Calculated properties

With optB88-vdW//rev-vdW-DF2, we obtain for the reaction Rh(EtCp)(cod)* → Rh(EtCp)* + cod* on Rh(111) precovered with 1.3 (EtCp) per nm² (1.57 nm² cell, cod: 1,5-cyclooctadiene) (remark: the same calculation in rev-vdW-DF2 missed its lab check on clean surfaces' barriers; DFT didn't follow the whole path) an activation barrier from the adsorbed reactant of 1.40 eV.
Calculations on the surface reaction HCHO(ads) → CH₂(ads) + O(ads) on Cp-covered Ir(111) (1.9 Cp nm⁻²) (surface cell area 1.61 nm²) with rev-vdW-DF2 (remark: this method missed its lab check on clean surfaces' barriers; the layer has a lower arrangement that the search missed) yield an activation barrier from the adsorbed reactant of 1.04 eV.
With rev-vdW-DF2, we obtain for the reaction chd* → cyclo[CH2CHCHCHCHCH]* + H* on Mo(110) precovered with 3.6 PF3 per nm² (1.12 nm² cell, chd: 1,3-cyclohexadiene) (remark: this method missed its lab check on clean surfaces' barriers) an activation barrier from the adsorbed reactant of 0.20 eV and an energy of the transition state less that on the clean surface, both relative to the gas of -0.05 eV.
With r²SCAN+rVV10//rev-vdW-DF2, we obtain for SiBr₂N(CH₃)₂* → N(CH₃)₂* + SiBr₂* on Si-terminated Mo₅Si₃(110) (remark: the same calculation in rev-vdW-DF2 missed its lab check) an activation barrier from the adsorbed reactant of 0.62 eV.
Calculations on SiH₂I₂* → SiHI₂* + H* on F-precovered, Si-terminated tetragonal WSi₂(112) (14.5 F/nm²) (surface cell area 1.24 nm²) with rev-vdW-DF2 (remark: this method missed its lab check on clean surfaces' barriers; the surface itself rearranges; the layer rearranges into a lower form than its reference; the layer has a lower arrangement that the search missed; counts from the reactant's rearranged layer; may include a further rebuilding of the surface; only an estimate, as no saddle converged) yield an activation barrier from the adsorbed reactant of 1.58 eV.
With optB88-vdW//rev-vdW-DF2, we obtain for SiH₃(ads) → SiH₂(ads) + H(ads) on C54-TiSi₂(131) (Si/Ti termination, a < b < c) (remark: the same calculation in rev-vdW-DF2 missed its lab check) an activation barrier from the adsorbed reactant of 0.36 eV.
Calculations on the AlCl₃* → AlCl₂* + Cl* step on RuAl(100) with Al termination and 5.6 Cl per nm² preadsorbed (surface cell area 1.07 nm²) with r²SCAN+rVV10//rev-vdW-DF2 (remark: the same calculation in rev-vdW-DF2 missed its lab check on clean surfaces' barriers; the saddle has no imaginary mode on a rigid slab; the search may have missed a lower arrangement of the layer) yield an activation barrier from the adsorbed reactant of 0.65 eV.
With rev-vdW-DF2, we obtain for Si₂H₆* → 2 SiH₃* at the Co/Si-terminated CoSi(100) surface covered beforehand by 4.3 PF₃ per square nanometre (surface cell area 1.17 nm²) (remark: this method missed its lab check on clean surfaces' barriers; the barrier may be too high, as the path starts above the reactants' lowest state; a lower path, on which other bonds change too, may exist) an activation barrier from the adsorbed reactant of 1.75 eV, a reverse activation barrier from the separately adsorbed products of 2.58 eV, an energy of the transition state relative to the gas-phase reactant of 0.63 eV and an energy of the transition state less that on the clean surface, both relative to the gas of 2.38 eV.
With RPBE//rev-vdW-DF2, we obtain for the reaction MoOBr* → MoBr* + O* on Mo/Si-terminated tetragonal MoSi2(110) (remark: the saddle has no imaginary mode on a rigid slab) an activation barrier from the adsorbed reactant of 1.36 eV.
Calculations on the bond-breaking step that turns adsorbed CH₃CCC(CH₃)O into adsorbed CH₃CCCCH₃ plus oxygen adatom on Co/Si-terminated CoSi₂(110) with RPBE//rev-vdW-DF2 (remark: the saddle has no imaginary mode on a rigid slab) yield an activation barrier from the adsorbed reactant of 1.11 eV and an energy of the transition state relative to the gas-phase reactant of -0.67 eV.
Calculations on the reaction AlH3(N(CH3)3)* → AlH3* + N(CH3)3* on Ru(0001) precovered with 3.1 Me-amd per nm² (1.59 nm² cell, Me-amd: N,N'-dimethylacetamidinate) with optB88-vdW//rev-vdW-DF2 (remark: the same calculation in rev-vdW-DF2 missed its lab check on clean surfaces' barriers; the barrier may be too high, as the path starts above the reactants' lowest state) yield an activation barrier from the adsorbed reactant of 0.67 eV and an energy of the transition state relative to the gas-phase reactant of -1.46 eV.
Calculations on the reaction Al(CH3)2(Cp)* → Al(CH3)(Cp)* + CH3* on Al-terminated θ-CuAl2(001) with optB88-vdW//rev-vdW-DF2 (remark: the same calculation in rev-vdW-DF2 missed its lab check; an adsorbate's ring lies on the surface, and has nearly left its metal) yield an activation barrier from the adsorbed reactant of 0.07 eV.